1. fourth transition state in the aqueous cleavage of the Si-Ge bond of SiF3-GeH3 (a cluster model of SiGe) by F⁻, 3 further explicit waters, etchant at 1 mol/L, associative path; at this point: 2 H transfers: ωB97M-V/SMD//B3LYP-D4 IAO-derived charge of the silicon center 2.08 e, IAO-derived partial atomic charge on the Ge being displaced -0.35 e
2. free-standing (011) slab of polar orthorhombic (Pca21) Hf0.5Zr0.5O2 with 8 cation layers, polar axis c, Hf and Zr in alternate planes, with 3 HF taken up on each face per 37 Å² cell: one-shot HSE06 on r²SCAN+rVV10 orbitals and geometries (remark: not checked against measurements; sensitive to the arrangement of H; the k-mesh can miss a band edge) electron affinity of the P+ face measured from the bulk E_C 1.82 eV, electron affinity from the bulk CBM at the negative polar surface 3.40 eV
3. RuAl (ruthenium monoaluminide) [Pm-3m, no. 221], in tension along [100], other stresses relaxed: RPBE (remark: not checked against measurements) nominal tensile strain at the stress maximum 15 %
4. tetragonal lead titanium oxide [P4mm, no. 99], Ti-site Al, with the pure elements as reservoirs: r²SCAN with HSE06 band edges (remark: not checked against measurements) midgap formation energy 1.61 eV, lowest-formation-energy charge state at midgap -1 e
5. an isolated pair of neutral He and Ba atoms, lowest electronic state found, positive if the Ba end is positive: scalar-relativistic r²SCAN μ(R = 0.8 Å) 1.14 D, μ(R = 0.9 Å) 1.85 D, μ(R = 1 Å) 2.29 D, μ(R = 1.1 Å) 2.46 D, μ(R = 1.2 Å) 2.88 D, μ(R = 1.3 Å) 2.50 D
6. sinoite (disilicon dinitride oxide), Si-site Ge, with the pure elements as reservoirs: rev-vdW-DF2 with HSE06 band edges (remark: not checked against measurements) midgap formation energy 3.01 eV, lowest-formation-energy charge state at midgap 0.00 e
7. Nb2B3 [Cmcm]: LAK (remark: not checked against measurements) combined area of the spin-up and spin-down Fermi surfaces 28.3 Å⁻², average Fermi velocity 7.12 ×10⁵ m/s, N(E_F) 0.270 states/(eV atom)
8. (0001) face of 4H-SiC with each surface silicon capped by a single OH group, band of the torsion of CH3 bonded to Si (2 modes per cell) at the reacting site after the step O-H* + SiMe3(NMe2) → O-SiMe3* + HNMe2, 1.0 nm² cell: r²SCAN+rVV10 (remark: an idealized termination; the product may have lower forms; less sure, as it couples to atoms that were held) lowest harmonic frequency in the band 312 1/cm, ν̃_harm of the band's highest-wavenumber component 324 1/cm
9. anatase cell of 8 TiO2 units with Zn occupying 1 of the Ti sites and 1 of the interstitial sites, lowest arrangement found, stress-free, space group P1, the ideal anatase cell's axes a ≤ b, single domain at 0 K and fixed strain: DFT (LDA) (remark: the same calculation in r2SCAN+rVV10 missed its lab check; the cell is polar, so this may be a frozen ferroelectric's response) average static permittivity ⟨ε_s⟩ 43.2, static dielectric tensor component ε_aa 49.4, static dielectric constant along b 49.8, total (ionic + electronic) dielectric constant in the c direction 30.5
10. CHBr2⁺ + Br + 2e⁻ channel in electron ionization of gaseous CHBr3: r²SCAN-D4//ωB97X-D3(BJ) 0 K thermochemical limit for the reaction 10.52 eV
11. the gas-phase dissociative electron attachment e⁻ + PI3 → PI2 + I⁻: r²SCAN-D4//ωB97X-D3(BJ) (remark: not checked against measurements) 0 K thermochemical limit for the reaction -1.20 eV
12. pristine platinum (111) substrate, surface Pt atom (bonded to 9 Pt, and to C of the adsorbate; 0.1 Å above the adsorbate-free surface's top heavy atom) beside the adsorbed product of the step RuCp2 → Ru(C5H5)* + C5H5*, coverage 0.94 per nm²: RPBE ΔSCF on r²SCAN+rVV10 geometries (remark: its lab check passed, but had no case like this; the program warned about the relaxation's electronic state; the product may have lower forms) BE(Pt 4f7/2) relative to the Fermi edge with single-line experimental calibration 71.42 eV, Pt 4f7/2 core-level shift with respect to the substrate line 0.36 eV
13. Al on Hf's site in a stack of amorphous HfO2 and amorphous SiO2 between TiN(001) electrodes with 1.7 more O per nm², 11.1 Å from the electrode's outer plane at interface 1 (with the amorphous HfO2) and 1.1 Å from the boundary between the oxides, in the amorphous HfO2, at a site bonded to 6 O, 8.6×10¹³ per cm²: DFT (r2SCAN) (remark: one site in one model; includes a wider rearrangement of the stack; a lone defect's would differ; not checked against measurements) formation energy at the electrode's Fermi level, against fcc Al and hcp Hf 0.44 eV
14. Al incorporated on an interfacial Ni lattice site in a commensurate NiAl(110)/Ru(0001) heterostructure, one antisite atom per 0.93 nm², matched at 8:15 surface cells, rotated by 30°, Ru strained by -0.2% and -2.2%: DFT (r2SCAN) (remark: this method missed its lab check; an idealized interface, with no sites tried inside the Ru; the conductor would break within itself first) Rice–Wang change in ideal work of separation per antisite atom, antisite on the Ru fracture surface (negative if embrittling) 0.46 eV, change in the work of separation per area (antisite atom on the Ru fracture surface) 0.08 J/m²
15. reaction Co(tmeda)Cl2* + Si* → Co(tmeda)Cl* + SiCl* on Co/Si-terminated CoSi(100) precovered with 14.1 Si per nm², 1.56 nm² cell, tmeda: tetramethylethylenediamine: harmonic transition-state theory on RPBE//rev-vdW-DF2 (remark: the surface itself rearranges; an adsorbed state may be short-lived; may be too fast, as any rise to the separated fragments isn't counted) log10 of the forward rate constant in s⁻¹ at 200 °C, per site at unit coverages 7.1, log10 of the forward rate constant in s⁻¹ at 300 °C, per site at unit coverages 8.3, log10 of the forward rate constant in s⁻¹ at 400 °C, per site at unit coverages 9.1
16. a-InGaZnO4 cooled at a rate of 270 × 10¹² K/s, O atom (neighbours Ga at 1.87 Å (which has 4 O), Ga at 1.89 Å (4 O), Ga at 2.04 Å (4 O); 2.21 Å from the defect) at an O vacancy holding two H (charge 0; as two H on metals; the missing O was bonded to 2 In and 2 Ga; nearest metals Ga at 1.8 Å, In at 2.1 Å, Ga at 2.4 Å, In at 2.5 Å and In at 3.6 Å): DFT (r2SCAN) (remark: not checked against measurements; a learned potential made the glass; with the core hole its sign may differ) O 1s binding energy shift without final-state effects, relative to the O average in the defect-free film 0.52 eV, O 1s binding energy shift without final-state effects, relative to the same atom in the absence of the defect 0.72 eV